First-principles data

CuO [P4/nmm, No. 129]; TPSS (remark: doubtful: it includes the strain energy of another functional's geometry); ΔE relative to Cmce 40.58 meV per atom
CS2 [Pa-3, No. 205]; PET-OMAD-S (machine-learned potential) (remark: doubtful: it includes the strain energy of another functional's geometry); ΔE relative to Cmce 1218 meV per atom
FeSi2 [P6/mmm, No. 191]; PBEsol+SOC (remark: doubtful: it includes the strain energy of another functional's geometry); ΔE relative to Cmce 745.4 meV per atom
Br [Immm, No. 71]; LDA (remark: doubtful); ΔE relative to Cmce 93.60 meV per atom
CSe2 [P63/mmc]; HSE (remark: doubtful: it includes the strain energy of another functional's geometry); ΔE relative to Cmce 1115 meV per atom
CO2 [Pbcn, No. 60]; SCAN (remark: doubtful: it includes the strain energy of another functional's geometry); ΔE relative to Cmce 5.00 meV per atom